Calculated properties

According to HSE06-D3(BJ)//r2SCAN+rVV10, the reaction H2O(g) → OH* + H* (dissociative adsorption; OH goes to the Ga atom and H to the As atom) at two top atoms that face each other across a trough (bare Ga and bare As) on bare GaAs(110) surface (1.35 nm² cell) (remark: not checked against measurements) has a binding energy before reaction (negative if bound) of -0.92 eV and a reaction energy relative to the separated reactants of -0.12 eV.
At the G0W0@ωB97X-D3(BJ)//ωB97X-D3(BJ) level, gaseous Ru(allyl)2 (name: bis(allyl)ruthenium) (remark: not checked against measurements; a ground state's spin is unsure) shows a vertical ionization energy from occupied level 1 (counted from the HOMO, degenerate levels as one) of 7.1 eV, a vertical ionization energy from occupied level 2 (counted from the HOMO, degenerate levels as one) of 7.6 eV, a vertical ionization energy from occupied level 3 (counted from the HOMO, degenerate levels as one) of 7.8 eV, a vertical ionization energy from occupied level 4 (counted from the HOMO, degenerate levels as one) of 8.8 eV, a vertical ionization energy from occupied level 5 (counted from the HOMO, degenerate levels as one) of 9.6 eV and a vertical ionization energy from occupied level 6 (counted from the HOMO, degenerate levels as one) of 10.5 eV.
At the PBEsol on rescaled r2SCAN geometries level, a free-standing [10-10] NW (diameter 0.74 nm) of Cu2Al3 [P-3m1] (21 atoms per repeat, as Al13Cu8) (remark: this method missed its lab check on elements' work functions; partly reconstructed from the ideal cut) shows a WF of 4.28 eV.
According to harmonic transition-state theory on r2SCAN+rVV10//rev-vdW-DF2, the reaction Al(CH3)3* → Al(CH3)2* + CH3* on Rh(111) precovered with 1.9 acac per nm² (1.57 nm² cell, acac: acetylacetonate) (remark: the same calculation in rev-vdW-DF2 missed its lab check on clean surfaces' barriers; an adsorbed state may be short-lived; the slab's lower magnetic state isn't used; may be too fast, as any rise to the separated fragments isn't counted) has a 200 °C forward rate constant, log10(k/s⁻¹) of 11.4, a 300 °C forward rate constant, log10(k/s⁻¹) of 11.7 and a 400 °C forward rate constant, log10(k/s⁻¹) of 11.8.
At the r2SCAN+rVV10 level, the etch step (*Ge)2GeF2 + HF(g) + H2O(g) → (*Ge)GeF3 + *GeH + H2O(g) (HF breaking the Ge-Ge back bond, with H2O as the proton's relay; once the site has reacted with 1 HF) on H-Ge(111) surface with each top Ge atom singly terminated (1.25 nm² cell) (remark: this method missed its lab check on barriers; a lower path may exist) shows an activation energy from the adsorbed state of 1.83 eV, a barrier height relative to the separated reactants of 0.83 eV and an E_a,rev (from adsorbed products) of 1.19 eV.
According to ωB97M-V/SMD//B3LYP-D4 with no outer waters, [Hf(HPO4)(OH)(H2O)4]⁺(aq) (pentagonal bipyramidal, singlet, ligand bound by 2 phosphoryl O, protonated at phosphoryl O; ligand, in any protonation state: phosphate) has a minimum Wiberg bond index between Hf and the ligand's phosphoryl O of 0.54, a highest Wiberg bond order from Hf to the ligand's phosphoryl O of 0.55, a Wiberg bond index (WBI) between Hf and the hydroxo ligand of 1.05, a minimum hafnium–water Wiberg bond index of 0.34 and a maximum hafnium–water bond order (Wiberg) of 0.39.
According to DFT-r2SCAN, V at the (11-22)[1-100] symmetric tilt grain boundary in hcp Ru (substituting for Ru 1.2 Å from the boundary plane, one solute atom per 0.95 nm²) (remark: this method missed its lab check) has a ΔE_seg (bulk Ru substitutional reference, negative = exothermic segregation) of -0.11 eV.
According to RPBE, diffusion of the pair of substitutional Si and a vacancy on Al sites along the Σ3 (111)[1-10] symmetric tilt grain boundary in CsCl-type IrAl (remark: not checked against measurements) has a migration energy along [1-10] of 1.69 eV, a migration energy along [11-2] of 1.69 eV, a lowest activation energy for migration along the boundary minus that in the bulk of -0.63 eV and a migration barrier in the easiest direction minus the bulk's, plus the segregation energy of 0.05 eV.
At the DFT-HSE06 level, Ga-site vanadium in InGaZnO4 [P2/m] (Ga and Zn ordered in rows, charge 0, spin 1, about Cs symmetry, nucleus: In with 6 O at 2.16 to 2.23 Å, 3.64 Å from the atom with the most spin) shows an e²Qq/h of ¹¹⁵In of 190 MHz, an EFG asymmetry parameter η of 0.46, a spin-up minus spin-down electron count in the atom's Voronoi cell of 0.002 electrons, a PAW-sphere s spin population of the atom of 0.001 electrons and a net p-electron spin within the atom's projector augmented-wave sphere of 0.001 electrons.
According to RPBE//rev-vdW-DF2, the reaction CH2CCHCCH* → CH2CCHC* + CH* on Sc/Si-terminated ScSi(010) (axes c < a < b) has an E_a from the adsorbed reactant of 1.10 eV and a transition-state energy referenced to the vapor-phase reactant of -1.20 eV.
At the r2SCAN on HSE06 geometries level, a defect pair of Si-site Ga and a Cu interstitial in low quartz (SiO2) (charge +1, spin 1/2, about C1 symmetry) shows a total net spin on copper atoms of 0.69 electrons, a total net spin on gallium atoms of 0.00 electrons, a total net spin on oxygen atoms of 0.31 electrons and a total net spin on silicon atoms of 0.01 electrons.
According to RPBE//rev-vdW-DF2, the reaction IrO(CH2CHCH2)* → IrO* + CH2CHCH2* on Ir(100) (remark: this method puts whole depositions too far uphill) has a reaction energy with each species adsorbed separately of -1.20 eV.
According to transition-state theory with Eckart tunneling on PW6B95-D3(BJ)//ωB97X-D3(BJ), the ligand redistribution AlH2Cl(g) + SiH4(g) → AlH3(g) + SiH3Cl(g) (remark: not checked against measurements) has a decadic logarithm of the reaction rate constant in cm³ per molecule per second at 100 °C in the high-pressure limit of -22.8, a decadic logarithm of the reaction rate constant in cm³ per molecule per second at 200 °C in the high-pressure limit of -20.6, a decadic logarithm of the reaction rate constant in cm³ per molecule per second at 300 °C in the high-pressure limit of -19.2 and a decadic logarithm of the reaction rate constant in cm³ per molecule per second at 400 °C in the high-pressure limit of -18.1.
According to PBEsol on HSE06 geometries, Al-site Pt in alpha-Al2O3 (charge 0, spin 1/2, about C1 symmetry, nucleus: O with 3 Al at 1.86 to 2.04 Å and 1 Pt at 2.03 Å, 2.03 Å from the atom with the most spin) has an a_iso(¹⁷O) of -16.8 MHz, an axial component of the ¹⁷O hyperfine tensor, (A∥ − A_iso)/2 of -4.06 MHz, a ¹⁷O nuclear quadrupole coupling e²Qq/h of -4.34 MHz and a spin-up minus spin-down electron count in the atom's Voronoi cell of 0.021 electrons.
At the HSE06 + transition-state theory with r2SCAN prefactors level, an O vacancy in amorphous In-Ga-Zn oxide (In:Ga:Zn = 3:1:1) (168-atom sample no. 6) (remark: a learned potential made the glass; not checked against measurements) shows a common logarithm of the pre-exponential diffusion constant D₀ in cm² s⁻¹, charge state +2, 100 to 400 °C of 0.3.
According to HSE06 on r2SCAN geometries, an O atom (bonded to 3 Ga; 3.49 Å from the defect) at interstitial H (charge -1; as H on metal; nearest metals Ga at 1.5 Å, Ga at 2.6 Å, Ga at 3.4 Å, Ga at 3.4 Å and Ga at 3.5 Å) in Ga2O3 in the amorphous state (remark: such values missed their lab check; a learned potential made the glass; usually not the lowest form at this charge) has a ¹⁷O quadrupolar coupling constant C_Q of 5.67 MHz.
At the HSE06 on r2SCAN geometries level, an O atom (bonded to 2 In and 1 Ga; 2.50 Å from the defect) at interstitial H (charge +1; as a hydroxyl; nearest metals Zn at 2.3 Å, In at 2.4 Å, Ga at 2.6 Å, In at 2.6 Å and Ga at 2.8 Å) in amorphous In-Ga-Zn oxide (In:Ga:Zn = 1:2:1) (remark: such values missed their lab check; a learned potential made the glass) shows a ¹⁷O quadrupolar coupling constant C_Q of 5.90 MHz.
At the DFT-r2SCAN level, substitutional As on the Al site at the Al-core 90° Shockley partial in AlAs [F-43m] (Burgers vector 1/6⟨112⟩, line along ⟨110⟩, glide plane (111), core structure: glide set, with the double-period reconstruction, one defect per 16.1 Å of line) shows a shortest interatomic distance to As at the core in charge state +2 of 2.46 angstrom, a Löwdin atomic charge of As at the dislocation core (defect charge state +2) of 0.18 e, a distance from the dislocation core center to the most stable site, q = +2 of 1.1 angstrom and a percentage excess in Voronoi volume, in the pristine core, at its preferred site in charge state +2 of 1.8 %.
At the DFT-HSE06 level, a defect pair of Hf-site Al and Hf-site Lu in m-HfO2 (charge -1, spin 1/2, about C1 symmetry, nucleus: Lu with 7 O at 2.13 to 2.57 Å, part of the defect, 2.57 Å from the atom with the most spin) (remark: this charge is never the stable one) shows a spin-up minus spin-down electron count in the atom's Voronoi cell of 0.009 electrons, a PAW-sphere s spin population of the atom of 0.001 electrons, a net p-electron spin within the atom's projector augmented-wave sphere of 0.003 electrons, a d-projected spin magnetization within the atom's PAW sphere of 0.003 electrons and a f-electron spin density integrated over the atomic PAW sphere of 0.002 electrons.
According to harmonic transition-state theory on r2SCAN+rVV10//rev-vdW-DF2, the reaction Mo(N(CH3)2)4* → Mo(N(CH3)2)3* + N(CH3)2* on Mo(110) precovered with 11.4 Si per nm² (1.75 nm² cell) (remark: the same calculation in rev-vdW-DF2 missed its lab check on clean surfaces' barriers; includes a transfer of charge that depends on the cell, and is probably overstated; the surface itself rearranges; DFT didn't follow the whole path; may be too fast, as any rise to the separated fragments isn't counted) has a 200 °C forward rate constant, log10(k/s⁻¹) of 8.3, a 300 °C forward rate constant, log10(k/s⁻¹) of 8.7 and a 400 °C forward rate constant, log10(k/s⁻¹) of 9.0.
According to optB86b-vdW, a vertically stacked bilayer of ZrSSe over HfSe2 (ZrSSe ordered Se-Zr-S from below) at the midway point between AbC AbC and AbC BcA stacking (sites lettered from the bottom, anions in capitals, strained to a common lattice) (remark: not checked against measurements) has an electrostatic potential jump from the vacuum below to the vacuum above of 1.1 mV.
At the DFT-HSE06 level, Bi-site Mg in rhombohedral Bi2Se3 [R-3m] (with the pure elements as reservoirs) (remark: not checked against measurements) shows a ΔH_f (E_F = E_VBM + E_g/2) of -1.59 eV, a ground-state defect charge for E_F − E_V = E_g/2 of -1 e and a defect formation energy of the -1 charge state for E_F at the valence band edge of -1.17 eV.
According to harmonic transition-state theory on optB88-vdW//rev-vdW-DF2, the HfSi(210) surface reaction SiI3* → SiI2* + I* (Si-terminated slab, cell edges b < c < a) (remark: the same calculation in rev-vdW-DF2 missed its lab check on barriers; further bonds break past the saddle) has a log10 of the backward rate constant in site⁻¹ s⁻¹ at 300 °C and unit coverages of 9.2.
At the r2SCAN molecular dynamics level, the recoil ejection of Cu from the surface of initially clean Cu(110) with 8.4 Cl atoms added per nm² (kick along the outward normal to the Cu atom, which has 7 Cu-Cu and 2 Cu-Cl bonds to the surface and lies 1.82 Å below the highest atom, 0.72 nm² cell at 0 K, one trajectory after a recoil of 6.24 eV, the departing fragment being the kicked atoms with any ligands that hung on them, less any that have broken away) shows an out-of-plane kinetic energy of the departing fragment at 105.14 fs of 1.55 eV, an out-of-plane kinetic energy of the departing fragment at 131.29 fs of 1.06 eV and an out-of-plane kinetic energy of the departing fragment at 162.55 fs of 0.56 eV.
According to r2SCAN+rVV10, Me2NH on bare Nb(110) (coverage 0.81 per nm², intact) has a surface deformation energy of 0.19 eV, an adsorbate strain energy (distortion/interaction analysis) of 0.03 eV, a ΔE_int of the deformed adsorbate and slab of -1.51 eV and an E_ads,nl (nonlocal dispersion part of the adsorption energy) of -0.30 eV.
At the HSE06 on r2SCAN geometries level, an O atom (neighbours Ga at 1.83 Å (which has 3 O), Zn at 1.95 Å (4 O), Zn at 1.99 Å (4 O); 2.48 Å from the defect) at an O vacancy holding one H (charge 0; as H on metal; the missing O was bonded to 1 Ga and 2 Zn; nearest metals Zn at 1.8 Å, Zn at 2.1 Å, Zn at 2.7 Å, Ga at 2.7 Å and Zn at 2.8 Å) in amorphous gallium-zinc oxide (1:5 Ga:Zn) (remark: not checked against measurements; a learned potential made the glass; this form is never the stable one in HSE06) shows a ¹⁷O isotropic hfcc of -83.0 MHz, a smallest-magnitude ¹⁷O A-tensor principal component of -60.0 MHz, a principal ¹⁷O hyperfine coupling constant of intermediate magnitude of -60.0 MHz and a ¹⁷O hyperfine principal value (largest in magnitude) of -128 MHz.
At the r2SCAN-D4//rev-vdW-DF2 level, solid Fe(C11H16N)2 (C11H16N has SMILES c1cc[c-](CN2CCCCC2)c1) (molecular crystal, space group P21/c, 2 formula units per primitive cell) (remark: the same calculation in rev-vdW-DF2 missed its lab check on differences between like compounds) shows a static-lattice sublimation energy of 133.6 kJ/mol, a sublimation enthalpy ΔH_sub at 298 K of 129.4 kJ/mol and a dispersion component (D4) of the static energy of sublimation of 86.9 kJ/mol.
According to RPBE ΔSCF on r2SCAN+rVV10 geometries, a surface Ta atom (bonded to 10 Ta, and to 2 Cl and Ta of the adsorbate; level with the adsorbate-free surface's top heavy atom) beside reacted TaCl5 (split into Cl3Ta (on Ta) and 2 × Cl (on Ta)) on clean Ta(110) (coverage 0.81 per nm²) (remark: its lab check passed, but had no case like this; other products may be lower) has a Ta 4f7/2 core-level binding energy (CLBE, Fermi-level reference, aligned to one measured peak) of 21.94 eV and a tantalum 4f7/2 core-electron binding energy shift (ΔCEBE) from the same level in the substrate of 0.37 eV.
At the PBEsol ΔSCF on r2SCAN+rVV10 geometries level, a C atom (bonded to 3 H and O; one of 4 alike) of intact adsorbed Ti(OMe)4 on β-Si3N4(0001) (6.0 NH2/nm², 6.0 NH/nm²) (coverage 0.67 per nm²) (remark: its lab check passed, but had no case like this) shows a C 1s binding energy (referenced to the vacuum level of the adsorbate-free surface, calibrated to one measured line) of 290.58 eV.
At the r2SCAN ΔSCF level, a defect pair of P-site N and a vacancy on the P sublattice in GaP (charge +3, atom: P with 4 Ga at 2.34 to 2.41 Å, 3.8 Å from the defect) (remark: such values missed their lab check, which had only other elements; one k-point can split like atoms by about 0.3 eV) shows a P 2p BE shift vs. pristine crystal of 0.96 eV, an initial-state P 2p binding-energy shift with respect to the pristine crystal of 1.00 eV and a final-state contribution to the P 2p core-level shift relative to the perfect crystal of -0.04 eV.
At the transition-state theory with Eckart tunneling on ωB97M-V//ωB97X-D3(BJ) level, the gas-phase protolysis Zr(N(CH3)2)4 + CH3OH → Zr(N(CH3)2)3(CH3O) + HN(CH3)2 (remark: this method missed its lab check on rates; overstated, as the saddle lies below the reactants) shows a decadic logarithm of the reaction rate constant in cm³ per molecule per second at 100 °C in the high-pressure limit of -10.1, a decadic logarithm of the reaction rate constant in cm³ per molecule per second at 200 °C in the high-pressure limit of -11.0, a decadic logarithm of the reaction rate constant in cm³ per molecule per second at 300 °C in the high-pressure limit of -11.6 and a decadic logarithm of the reaction rate constant in cm³ per molecule per second at 400 °C in the high-pressure limit of -12.0.
According to DFT-r2SCAN, amorphous GeO2 with one added Rh atom (charge 0, mean over cells) (remark: a learned potential made the glass) has a Bader charge of Rh at the highest-energy point of the migration path of 0.36 e, a transition-state total magnetic moment for migration of 1 μ_B, a first-neighbor distance of Rh at the saddle point for migration of 2.17 angstrom and a strain energy of the glass at the transition state of migration of 1.52 eV.